formula & symmetry & case & functional & remark & surface energy [J/m²] \\
\hline
V3PO7 & R3m & (11-20) surface, 4.0 Å film & DFT-r2SCAN & - & 1.64 \\
Sn2NiPd & P-3m1 & (10-10) slab, 13.9 Å film & DFT (LDA) & doubtful: it includes the strain energy of another functional's geometry & 1.22 \\
LiCaGaN2 & P21/c & (010) surface, 10.3 Å film & DFT-PBEsol & - & 1.40 \\
Rb4Hg2O & C2/m & (010) surface, 6.3 Å film & DFT-r2SCAN & - & 0.22 \\